First-principles data

Task: estimate the GGA-PBEsol result for the Al3GeMgN5 (0 0 1) surface [P21].
Answer: surface energy σ 1.9 J/m²